formula; symmetry; system; theory; remark; result
CsAgF2; No. 123; -; PBE; -; harmonic mean of the directional hole effective masses 1.925 m_e
CdHgZn6S8; P3m1; +6.75% shear strain between [11-20] and [1-100]; PBEsol; -; "harmonic mean of the directional hole effective masses 0.434 m_e; energy difference ΔE with respect to the unstrained lattice 7.892 meV/atom; τ_shear 1.803 GPa"
Zn2HfSnO6; No. 146; ε_biax = +2.4% in the (11-20) plane; PBEsol; -; "harmonic mean of the directional hole effective masses 3.533 m_e; energy difference ΔE with respect to the unstrained lattice 10.89 meV/atom; mean in-plane normal stress in the tension-positive convention 6.366 GPa"
ordered Mg0.5Cd0.25Zn0.25O; No. 8; -; PBE; -; harmonic mean of the directional hole effective masses 0.841 m_e
vacancy-ordered double perovskite Rb2TeCl6; -; ε_biax = -3.6% in the (001) plane; LDA; -; "harmonic mean of the directional hole effective masses 1.026 m_e; energy difference ΔE with respect to the unstrained lattice 11.13 meV/atom; mean in-plane normal stress in the tension-positive convention -1.753 GPa"
Cd4SSe2Te; Pm; +2% biaxial strain in the (001) plane; PBEsol; doubtful: the gap is so narrow that the bands may be inverted; harmonic mean of the directional hole effective masses 0.159 m_e
HfSnS4; No. 156; sheared by +2.25% between the [1-100] and [11-20] axes; r2SCAN+D3(BJ); doubtful; harmonic mean of the directional hole effective masses 0.419 m_e
HfTi3O8; C222; +0.75% uniaxial strain along [100]; SCAN; doubtful; harmonic mean of the directional hole effective masses 2.326 m_e
TiSi2C3; P3m1; +2% uniaxial strain along [0001]; PBE; -; "harmonic mean of the directional hole effective masses 0.748 m_e; energy difference ΔE with respect to the unstrained lattice 5.056 meV/atom; applied uniaxial stress (σ > 0 for tension) 7.193 GPa"
half-Heusler TaFeSb; -; uniaxial [110] strain of -3%; LDA+SOC; -; harmonic mean of the directional hole effective masses 1.006 m_e
ScBN2; No. 8; -; rev-vdW-DF2; -; harmonic mean of the directional hole effective masses 0.902 m_e
tetragonal BaTiO3; No. 99; -; rev-vdW-DF2; -; harmonic mean of the directional hole effective masses 1.176 m_e
LiInPI; No. 160; 2 GPa; PBEsol; doubtful; harmonic mean of the directional hole effective masses 0.394 m_e
LiI; No. 225; -; LDA; -; harmonic mean of the directional hole effective masses 0.709 m_e
Mg2SiO4; Fd-3m; -; PBE; doubtful; harmonic mean of the directional hole effective masses 7.007 m_e
Mg3Zn5S8; Pm; +1% biaxial strain in the (100) plane; r2SCAN; -; "harmonic mean of the directional hole effective masses 0.608 m_e; energy difference ΔE with respect to the unstrained lattice 1.476 meV/atom; mean in-plane normal stress in the tension-positive convention 1.160 GPa"
ordered Ga0.8Al0.2P0.2As0.8; No. 8; ε_biax = +1.5% in the (001) plane; PBEsol; -; "harmonic mean of the directional hole effective masses 0.117 m_e; energy difference ΔE with respect to the unstrained lattice 4.144 meV/atom; mean in-plane normal stress in the tension-positive convention 1.962 GPa"
ordered AlP0.25As0.75; No. 38; lattice parameters set to Ga4PAs3 values; PBE; -; harmonic mean of the directional hole effective masses 0.247 m_e
In3GaAl2N6; No. 8; ε_biax = -1% in the (100) plane; PBE; -; "harmonic mean of the directional hole effective masses 0.336 m_e; energy difference ΔE with respect to the unstrained lattice 2.228 meV/atom; mean in-plane normal stress in the tension-positive convention -2.640 GPa"
V2O5; No. 8; -; WC; doubtful; harmonic mean of the directional hole effective masses 1.602 m_e
In2AlP2As; No. 44; -; PBE; -; harmonic mean of the directional hole effective masses 0.160 m_e
PbZnSnSe4; No. 82; -; r2SCAN; -; harmonic mean of the directional hole effective masses 1.322 m_e
Sb2O2Te; No. 160; -; rev-vdW-DF2; doubtful; harmonic mean of the directional hole effective masses 0.194 m_e
RbInS2; No. 122; 1.5 GPa; LDA; -; harmonic mean of the directional hole effective masses 0.589 m_e